Computed values

## Mo (Im-3m), interstitial B
PBEsol results
remark: not checked against measurements
defect formation energy relative to the lowest-energy B site: 0.00 eV

## rhodium silicide (RhSi) (#62), off-center substitutional B at the Rh site
r2SCAN results
remark: not checked against measurements
formation energy relative to the most stable B site in the extreme Rh-rich limit, where a native defect has zero formation energy: 5.09 eV
formation energy relative to the most stable B site in the extreme Si-rich limit, where a native defect has zero formation energy: 0.23 eV
E_f − E_f,min for B sites at mid-range chemical potentials: 1.99 eV

## CoSi (P213), B on Si's site
RPBE results
remark: not checked against measurements
formation energy relative to the most stable B site in the extreme Co-rich limit, where a native defect has zero formation energy: 0.00 eV
formation energy relative to the most stable B site in the extreme Si-rich limit, where a native defect has zero formation energy: 0.00 eV
E_f − E_f,min for B sites at mid-range chemical potentials: 0.00 eV

## niobium disilicide (NbSi2) (#180), B in an interstitial position
r2SCAN results
remark: not checked against measurements
formation energy relative to the most stable B site in the extreme Nb-rich limit, where a native defect has zero formation energy: 0.45 eV
formation energy relative to the most stable B site in the extreme Si-rich limit, where a native defect has zero formation energy: 0.00 eV
E_f − E_f,min for B sites at mid-range chemical potentials: 0.00 eV

## rhodium (Rh) (#225), B in an interstitial position
RPBE results
remark: not checked against measurements
defect formation energy relative to the lowest-energy B site: 0.00 eV

## tungsten (W) (#229), B in an interstitial position
RPBE results
remark: not checked against measurements
defect formation energy relative to the lowest-energy B site: 0.00 eV

## ruthenium monosilicide (RuSi) (#221), B in an interstitial position
RPBE results
remark: not checked against measurements
formation energy relative to the most stable B site in the extreme Ru-rich limit, where a native defect has zero formation energy: 1.36 eV
formation energy relative to the most stable B site in the extreme Si-rich limit, where a native defect has zero formation energy: 0.37 eV
E_f − E_f,min for B sites at mid-range chemical potentials: 0.74 eV

## dinickel silicide (Ni2Si) (#62), off-center substitutional B at the Ni site, Ni 4c site with nearest-neighbor Si at 2.32 Å
RPBE results
remark: not checked against measurements
formation energy relative to the most stable B site in the extreme Ni-rich limit, where a native defect has zero formation energy: 2.75 eV
formation energy relative to the most stable B site in the extreme Si-rich limit, where a native defect has zero formation energy: 0.08 eV
E_f − E_f,min for B sites at mid-range chemical potentials: 1.21 eV

## ZrSi2 (Cmcm), B on Si's site, the 4c Si site whose nearest neighbor is Si at 2.60 Å
r2SCAN results
remark: not checked against measurements
formation energy relative to the most stable B site in the extreme Zr-rich limit, where a native defect has zero formation energy: 1.36 eV
formation energy relative to the most stable B site in the extreme Si-rich limit, where a native defect has zero formation energy: 1.36 eV
E_f − E_f,min for B sites at mid-range chemical potentials: 1.36 eV

## ruthenium (Ru) (#194), B on a lattice site
RPBE results
remark: not checked against measurements
defect formation energy relative to the lowest-energy B site: 1.06 eV